Q: What does r²SCAN give for the Hf_Sn defect in rock-salt SnTe (1 in 16)?
A: The substitution energy is 0.39 eV.

Task: estimate the MS1 result for WRu₃Si₂ (101) [P4/mmm] (11.0 Å film).
Answer: computed band gap 0.00 eV

Q: What does HSE give for the As_Si defect in Zr₅Sn₃Si [P6₃/mcm] (1 in 4)?
A: The density of states within about 0.4 eV of the Fermi level is 0.433 states/eV per atom.

Task: estimate the PET-OMat-S (machine-learned potential) result for the Mn_Mg defect in MgSc₃S [Pm3̄m] (1 in 8).
Answer: substitution energy 1.34 eV

Task: estimate the r²SCAN result for LaPtSi₂ [Cmcm].
Answer: density 8.224 g/cm³, mean distance to the nearest neighbour 2.639 Å, lattice constant a 4.364 Å, lattice constant b 16.90 Å, lattice constant c 4.271 Å and mean distance from Si to its 3 nearest neighbours 2.454 Å

Q: What does r²SCAN give for CuSn₂ (111) [Fm3̄m] (7.4 Å film) (remark: doubtful)?
A: The density of states within about 0.2 eV of the Fermi level is 0.356 states/eV per atom.

Q: What does HSE give for the Si_Ga defect in Ga₂Se₅ [I4/m] (1 in 8) (remark: doubtful: it includes the strain energy of another functional's geometry)?
A: The substitution energy is 1.72 eV.

Q: What does HSE give for LaPt₂Ge [Cmcm] (remark: doubtful: it includes the strain energy of another functional's geometry)?
A: The energy of formation is -1.15 eV per atom.

Q: What does r²SCAN give for the Ag_Mn defect in Mn₂B [I4/mcm] (1 in 16) (remark: doubtful: the cells may be in different spin or electronic states, so their differences needn't come from the stated change)?
A: The substitution energy is 0.27 eV.

Task: estimate the r²SCAN result for the Cl_S defect in FeSeS [P2₁/c] (1 in 8).
Answer: computed widest gap near the Fermi level 0.509 eV and computed gap between filled and empty levels 0.000 eV

Task: estimate the HSE result for a thin (100)-oriented layer of CaCuAl (about 14 Å thick (on the ordered crystal's own axes)).
Answer: computed band gap 0.00 eV

Task: estimate the WC result for the Mn_Ag defect in BaAgTeF [P4/nmm] (1 in 8).
Answer: net spin moment of the cell 4.075 μB and largest spin moment on one atom 3.886 μB

Q: What does DFT-LDA give for the neutral Va_As defect (site 2 of 4) in Ga₆Al₂As₇Sb [Pmm2] (32-atom cell, from the pure elements) (remark: doubtful: it includes the strain energy of another functional's geometry)?
A: The defect formation energy is 3.68 eV.

Task: estimate the HSE result for TiCuGeSi (100) [P4/nmm] (10.8 Å film).
Answer: work function 4.61 eV

Task: estimate the r²SCAN result for Pt₄Zn₃Ga (100) [I4/mmm] (8.0 Å film).
Answer: surface energy 1.66 J/m²

Task: estimate the r²SCAN result for HfCrFeAl [F4̄3m].
Answer: hole mass (harmonic mean over directions) 0.502 m_e, shear modulus (Hill average) 101.6 GPa, Young's modulus (Hill average) 243.3 GPa, elastic constant C11 243.0 GPa, elastic constant C12 79.09 GPa and elastic constant C44 117.3 GPa

Q: What does r²SCAN give for AgZnGaS₃ [Cm]?
A: The computed band gap is 1.27 eV.

Task: estimate the r²SCAN+D3(BJ) result for the neutral S_Te defect (site 2 of 2) in TeS [P2₁2₁2₁] (32-atom cell, S-rich).
Answer: defect formation energy -0.10 eV

Q: What does GGA-PBEsol give for a thin (111)-oriented layer of CmPd₃ (about 7 Å thick, with Hf for the outermost Cm)?
A: The net moment is 0.58 μB per atom.

Q: What does GGA-PBEsol give for the Au_Ag defect (site 4 of 7) in Pd₃Ag₁₃ [Amm2] (1 in 26)?
A: The substitution energy is -0.16 eV.

Q: What does GGA-PBEsol give for the neutral Va_Sr defect in Sr₂RuGaN [P4/mmm] (30-atom cell)?
A: The density of states within about 0.4 eV of the Fermi level is 0.482 states/eV per atom.

Task: estimate the r²SCAN+rVV10 result for Sc₄AsSe₄ (110) [I4/m] (6.0 Å film).
Answer: work function 3.78 eV

Q: What does GGA-PBEsol give for Ga₃NPAs [Imm2]?
A: The energy of formation is -0.22 eV per atom.

Q: What does r²SCAN give for the neutral Ruᵢ defect in Nb₂Ru₃Sn₂ [R3m] (28-atom cell)?
A: The computed gap between filled and empty levels is 0.000 eV.